crystal; space group; theory; compression modulus [GPa]
Ta4VCr5; No. 123; DFT-PBEsol; 235
VW; No. 65; DFT-PBEsol; 262
Ti5MoFe6; No. 71; SevenNet-l3i5 (machine-learned potential); 184
Co7Pd2; No. 189; DFT-PBEsol; 218